Calculations on a Ptᵢ center in wurtzite aluminum nitride (electrically neutral) with DFT-PBEsol yield a minimum principal value of the onsite force-constant tensor Φ_ii of the platinum atom of 4.7 eV/Å², a middle eigenvalue of the on-site force-constant matrix of Pt of 16.8 eV/Å² and a maximum principal value of the onsite force-constant tensor Φ_ii of the platinum atom of 44.2 eV/Å².